BiFe2SbO6 (space group Cmc21) was studied in PBEsol with ACBN0's U's, where its DFT+U band gap with Hubbard U values from ACBN0 equals 1.40 eV.